Calculations on ZnIn2SeS3 (space group P2/m) with r2SCAN+rVV10 yield an in-plane electron effective mass of 0.18 m₀, a m_e* (DOS) of 0.18 m₀, an effective conduction band density of states (300 K) of 2e+18 cm⁻³, an energy separation to the next conduction band of 0.25 eV, a hole mass of 0.63 m₀ and a hole eff. mass (in-plane) of 0.44 m₀.
With r2SCAN+U, we obtain for EuCuW2O8 (space group P-1) a magnetic polarization J of 0.44 T and a degree of spin polarisation at the Fermi energy of 100 %.
Calculations on LaAgO3 (space group Pbcm) with r2SCAN shifted to the HSE06 gap yield a n_a(589 nm) of 2.31, a RI at 589 nm (along b) of 2.49 and a RI at 589 nm (along c) of 2.84.
With r2SCAN+rVV10 shifted to the HSE06 gap, we obtain for CsLiNpBr5 (space group P-1) a direct optical absorption onset E_onset at 1 μm⁻¹ of 3.80 eV, a calculated absorption onset energy minus bandgap of 0.28 eV, a direct optical absorption onset E_onset at 10 μm⁻¹ of 5.01 eV, an absorption coefficient at 589 nm from direct transitions of 0.00 per μm and a photovoltaic efficiency limit of a 0.5 μm film from direct optical transitions of 0.3 %.
Calculations on Sc3Ag2Ga (space group P4/mmm) with r2SCAN meta-GGA yield a principal component of the electric field gradient at the silver site of 1.23 ×10²¹ V/m², an asymmetry parameter η of the Ag EFG tensor of 0.00, a principal component of the electric field gradient at the gallium site of -2.64 ×10²¹ V/m², an asymmetry parameter η of the Ga EFG tensor of 0.00, an abs(C_Q) for Ga of 10.9 MHz and a highest Ga NQR frequency of 5.46 MHz.
Calculations on La12Co5Ir (space group C2/m) with r2SCAN+rVV10 yield a DOS at the Fermi level of 1.00 per eV per atom.
Calculations on La2Pd9Ga (space group Cmmm) with r2SCAN meta-GGA yield an optical absorption per unit volume of a small spherical particle in water between 400 and 700 nm of 16 μm²/μm³ and an optical absorption per unit volume of a small spherical particle in water between 700 and 1350 nm of 4.3 μm²/μm³.
With r2SCAN meta-GGA, we obtain for SrMgZnSn2 (space group I-4m2) an imaginary part of the interband dielectric function at 0.5 eV of 21, an imaginary part of the interband dielectric function at 0.75 eV of 11, an imaginary part of the interband dielectric function at 1 eV of 11, an imaginary part of the interband dielectric function at 1.25 eV of 12, an imaginary part of the interband dielectric function at 1.5 eV of 24 and an imaginary part of the interband dielectric function at 2 eV of 24.